Task: estimate the DFT-LDA result for monoclinic TiZrVTe6 (Cm).
Answer: magnetic moment 0.15 μB/atom

Q: What does hybrid DFT (HSE06) give for tetragonal EuCo4P3 (P4/mmm) (under biaxial strain of +1% in the (001) plane)?
A: The magnetic moment is 0.85 μB/atom.

Task: estimate the M06-SX result for rhombohedral NiMoF6 (R-3) ([0001] axis strained by +2.4%, remaining dimensions unchanged).
Answer: magnetic moment 0.00 μB/atom

Task: estimate the mBEEF result for Hf2FeN (R-3m).
Answer: magnetic moment 0.33 μB/atom

Q: What does DFT (PBEsol) give for orthorhombic TaTi3Co12 (Immm) (4.5 GPa)?
A: The magnetic moment is 0.65 μB/atom.

Q: What does MS-B86bl give for tetragonal MnPtGa2 (P4/mmm) (remark: not the ground state)?
A: The magnetic moment is 0.61 μB/atom.

Q: What does DFT (r2SCAN) give for rhombohedral La2NiAlO6 (R-3) (antiferromagnetic order between adjacent (10-11) planes)?
A: The magnetic moment is 0.00 μB/atom.

Task: estimate the hybrid DFT (HSE06) result for Fe6AlSnC2 (P4/mmm) (P4/mmm order with 67% unlike pairs).
Answer: magnetic moment 1.31 μB/atom